non-crystalline InGaZnO4 formed by cooling at 270 kelvin per picosecond, Zn atom (neighbours O at 1.93, 1.94, 1.97 and 2.11 Å; nearest metal Ga at 3.08 Å; 2.49 Å from the defect) at interstitial H (charge +1; as a hydroxyl; nearest metals Zn at 2.5 Å, Zn at 2.5 Å, In at 2.7 Å, Ga at 3.0 Å and Ga at 3.0 Å)
functional: HSE06 on r2SCAN geometries
remark: such values missed their lab check; a learned potential made the glass
⁶⁷Zn C_Q: 20.0 MHz
electric-field-gradient (EFG) asymmetry η: 0.46

substitutional Br at the Co site 3.8 Å below the Co/Si-terminated CoSi2(110) surface
functional: r2SCAN+rVV10 on rescaled rev-vdW-DF2 geometries
remark: the same calculation in rev-vdW-DF2 missed its lab check on pure metals
ΔE_sub for μ(Br) = E(HBr gas) − ½ E(H2 gas) and μ(Co) = E(FM solid Co): 4.30 eV

wurtzite-phase Al0.67Sc0.33N in which phosphorus occupies 8.33% of the anion positions, zero stress, single Al32Sc16P4N44 SQS, monodomain state
functional: LDA
remark: not checked against measurements
C11: 287 GPa
C12: 151 GPa
C13: 120 GPa
C33: 225 GPa
C44: 86 GPa

Ru(0001)-(2×2) with 0.25 ML of O in hcp sites, surface Ru atom (bonded to 9 Ru, and to 2 C of the adsorbate; 1.0 Å below the adsorbate-free surface's top heavy atom) beside intact adsorbed 1,3-dimethylimidazol-2-ylidene, coverage = 0.99/nm2
functional: r2SCAN on r2SCAN+rVV10 geometries
remark: a bond of the surface opens
ground-state Bader charge of Ru: 0.08 e
net Bader charge of the core-ionized ruthenium atom, core-hole charge included: -0.22 e

bare NiAl(110), F atom (bonded to Si, and to Al of the surface; one of 2 alike) of intact adsorbed SiF4, coverage 1.08 per nm²
functional: PBEsol ΔSCF on r2SCAN+rVV10 geometries
remark: not checked against measurements; partly dissociated, with a bond stretched by over 18%
F 1s core-electron binding energy shift (ΔCEBE) relative to F bound to Si in an isolated SiF4 molecule once the adsorbate-free substrate's work function is added: -4.63 eV

AlN in the flat-layer P6_3/mmc-type hexagonal structure (planarity imposed), with Ca on 8.33% and Si on 8.33% of cation sites, unstressed, disorder represented by a single Al40Ca4Si4N48 quasirandom cell
functional: r2SCAN+rVV10
effective CN of Al: 4.5
average bond distance of Al to its bonded neighbors: 1.952 Å
effective CN of Ca: 4.9
average bond distance of Ca to its bonded neighbors: 2.199 Å
effective CN of Si: 4.8
average bond distance of Si to its bonded neighbors: 1.866 Å

the gas-phase reaction TeMe2 → TeMe + Me
functional: a collision-limit estimate on CCSD(T)//PBE0-D3(BJ)
remark: not checked against measurements; spin-orbit coupling is treated only roughly
maximum possible log10 k∞ at 200 °C, k∞ in s⁻¹: -6.6
maximum possible log10 k∞ at 300 °C, k∞ in s⁻¹: -2.4
maximum possible log10 k∞ at 400 °C, k∞ in s⁻¹: 0.6

GaN, W(i), spin state with total moment 0 μB for defect charge +4 and 1 μB for defect charge +3, metastable form of the defect at charge +3
functional: DD-r2SCAN
mass-weighted displacement ΔQ between charge states +4 and +3: 3.38 amu^½ Å
maximum ionic displacement between the +4 and +3 charge states: 0.17 Å

amorphous In-Ga-Zn oxide (In:Ga:Zn = 5:1:6), In atom (bonded to 5 O; 3.33 Å from the defect) at an O vacancy holding two H (charge 0; as two H on metals; the missing O was bonded to 1 In and 3 Zn; nearest metals Zn at 1.9 Å, Zn at 1.9 Å, In at 2.1 Å, Zn at 2.2 Å and In at 3.6 Å)
functional: HSE06 on r2SCAN geometries
remark: such values missed their lab check, which had only other elements; a learned potential made the glass
¹¹⁵In quadrupole coupling C_Q (eQV_zz/h): -95 MHz

CCHCHCHCO_ads on rhodium (111)
functional: r2SCAN+rVV10//rev-vdW-DF2
remark: the same calculation in rev-vdW-DF2 missed its lab check; the slab's lower magnetic state isn't used
E_form (ref. CH4(g), H2O(g), H2(g)): 5.46 eV

NH2/NH3-terminated AlN(0001), with NH2 on 3/4 and NH3 on 1/4 of the topmost Al atoms, reaction N-H* + Ru(cymene)(chd) → N-Ru(chd)(cymene·H)* (Ru(cymene)(chd) = (1,3-cyclohexadiene)(p-cymene)ruthenium), 1.00 nm² supercell
functional: HSE06-D3(BJ)//r2SCAN+rVV10
remark: not checked against measurements; the path runs on past a lower product; the polar slab has an unscreened field
ΔE_rxn (separated reactants → adsorbed products): 1.47 eV

gaseous MoH⁻, quintet, anion of: molybdenum monohydride
functional: ωB97X-D3(BJ)
remark: a ground state's spin is unsure
zero point energy (ZPE): 0.096 eV
harmonic wavenumber (ωe): 1553 cm-1

CoSi(100), Co/Si-terminated: Si2H6* → 2 SiH3*
functional: rev-vdW-DF2
remark: it probably has a faster way to split
length of the breaking Si-Si bond at the TS: 3.40 Å
abs(ν_imag) at the TS, rigid slab: 170 cm-1
net QTAIM charge on the adsorbate in the transition state: 0.17 e
ZPE(TS) − ZPE(reactant state): 0.00 eV

a-InGaZnO (In:Ga:Zn = 10:1:1), In atom (bonded to 6 O at 2.05 to 2.27 Å), pristine, quenched model 2
functional: r2SCAN
remark: such values missed their lab check, which had only other elements; a learned potential made the glass
¹¹⁵In quadrupole coupling C_Q (eQV_zz/h): 106 MHz
electric-field-gradient (EFG) asymmetry η: 0.14

MgO, Al(i), charge +3, defect conc. 1E20 cm-3, w/o free-carrier scattering
functional: r2SCAN + T-matrix and Boltzmann transport
remark: this method missed its lab check on dopants that give free carriers; the defect's scattering is probably a little low
lattice thermal conductivity reduction at 300 K: 41 %
defect contribution to the thermal resistivity at 300 K: 13 m K/kW

the gas-phase dissociative ionization e⁻ + SeI4 → SeI3 + I⁺ + 2 e⁻
functional: PBE0-D3(BJ)//ωB97X-D3(BJ)
remark: not checked against measurements
0 K thermochemical threshold energy: 11.03 eV

Pd on Pt's site beside a vacancy of Se in free-standing monolayer 1T-PtSe2
functional: rev-vdW-DF2
remark: such values missed their lab check
(+/0) charge transition level above the VBM: -0.04 eV
(+/0) charge transition level below the CBM: 1.34 eV
charge-state transition energy E(+1/0) on the absolute vacuum scale: -5.90 eV
(0/-) charge transition level above the VBM: 1.29 eV
(0/-) charge transition level below the CBM: 0.02 eV
charge-state transition energy E(0/-1) on the absolute vacuum scale: -4.57 eV

CH3C(O)CHCCH2(ads) on IrSi(011) (b < a < c setting) with outermost Si layer
functional: detailed balance with unit sticking on rev-vdW-DF2
remark: this method missed its lab check on binding energies
log10 of the thermal desorption rate constant k_des in s⁻¹ at 200 °C: -10.4
log10 of the thermal desorption rate constant k_des in s⁻¹ at 300 °C: -5.1
log10 of the thermal desorption rate constant k_des in s⁻¹ at 400 °C: -1.4

(2,4-dimethylpentadienyl)(ethylcyclopentadienyl)ruthenium adsorbed on TiN(111), with a full layer of O in the places of the next N, associative (non-dissociative) adsorption at 1.08 nm⁻²
functional: rev-vdW-DF2
remark: an idealized termination; a bond of the surface opens
shortest Ru_ads–Ti_surf bond distance: 2.79 Å

bare W(110), surface W atom (bonded to 10 W, and to F and Mo of the adsorbate; level with the adsorbate-free surface's top heavy atom; one of 2 alike) beside the adsorbed product of the step MoF6 → MoF5* + F*, coverage 0.88 per nm²
functional: r2SCAN ΔSCF on r2SCAN+rVV10 geometries
remark: its lab check passed, but had no case like this; the product may have lower forms
W 4f7/2 core-level binding energy (CLBE, Fermi-level reference, aligned to one measured peak): 31.32 eV
tungsten 4f7/2 core-electron binding energy shift (ΔCEBE) from the same level in the substrate: -0.07 eV
initial-state term of ΔEB(W 4f7/2) relative to the substrate line: 0.03 eV
final-state contribution to the W 4f7/2 core-level shift relative to the substrate peak: -0.10 eV

the gas-phase dissociative ionization e⁻ + TaHF4 → TaHF3⁺ + F + 2 e⁻
functional: B2GP-PLYP-D3(BJ)//ωB97X-D3(BJ)
remark: not checked against measurements
0 K thermochemical threshold energy: 13.70 eV

trigonal Ta2N (P-3m1), random vacancies on the Ta sublattice, concentration 5% on the tantalum sublattice, 3.0 per 100 sites overall
functional: PBEsol
shortest N–N distance: 2.94 Å
shortest N–Ta distance: 2.03 Å
shortest Ta–Ta distance: 2.86 Å

the reaction CHOH* → HCO* + H* on Al/Sc-terminated Al3Sc(111)
functional: RPBE//rev-vdW-DF2
activation barrier relative to the adsorbed reactant: 0.71 eV

lone Au atom on free-standing graphene with a N–O alternately co-doped double vacancy (4 rim atoms substituted), at the energy maximum along the penetration reaction coordinate
functional: r2SCAN+rVV10
magnitude of z relative to the sheet midplane: 0.00 Å
Au Bader charge: 0.49 e
Hirshfeld magnetic moment of Au: 0.00 Bohr magnetons
total magnetization: 0 Bohr magnetons
shortest Au–N interatomic distance: 1.95 Å
energy penalty for distorting the sheet: 1.95 eV